DFT results

La2SbN (P4/nmm), (001) facet; r2SCAN; work function 3.61 eV
Cu2BeGeTe4 (I-4); HSE06; formation energy -0.28 eV/atom
LiCuP (P4/nmm); r2SCAN; density 4.02 g/cm³; energy above competing phases 37 meV/atom; cohesive energy 3.41 eV/atom; states at Fermi level 0.33 per eV per atom
Y3CdO (Pm-3m), (221) facet; r2SCAN+rVV10; surface energy 1.42 J/m2
Sr2PdAl2 (C2/c); r2SCAN; magnetic moment 0.00 μB/atom
PdIn (Pm-3m); r2SCAN; bulk modulus 134 GPa
Mg3Al4Hf(HPO4)4(PO4)4·8H2O (P1); r2SCAN; volume 10.0 Å³/atom
CrTeCl (Pmmn); HSE06; calculated band gap 0.00 eV
cotunnite hafnium oxide; r2SCAN; density 11.76 g/cm³; energy above competing phases 116 meV/atom; cohesive energy 7.70 eV/atom [observed: HfO2 (phase not stated): cohesive energy 7.98 eV per atom (atomization enthalpy at 298 K, from measured heats, thermochemical cycle); HfO2 (tetragonal, P42/nmc): density 10.1 g/cm³]
Ba3Co(CN)3 (P6_3/m); HSE06; calculated least direct gap 1.79 eV
M-yttrium tantalate (C2/c), Cl_{i}; the study of a defect (r2SCAN, against HSE06's band edges); defect's formation energy in mid-gap, under the growth that favours it 4.95 eV; interstitial's formation energy in mid-gap, from its element 3.75 eV
Cu2In2SeS3 (C2), Ni_{i}; the study of a defect (r2SCAN, against HSE06's band edges); defect's formation energy in mid-gap, under the growth that favours it 1.39 eV; interstitial's formation energy in mid-gap, from its element 1.32 eV
ScMgAl2 (P4/mmm); r2SCAN; mean energy of a set of vacancies 1.76 eV
Na6ZnO4 (P63mc); r2SCAN; bulk modulus 61 GPa
ZrRh2Cu (P4/mmm), (101) facet; r2SCAN; surface energy 2.22 J/m2
ordered In0.25Ga1.75O3 (P-1); DD-r2SCANH with spin-orbit coupling; calculated band gap 5.21 eV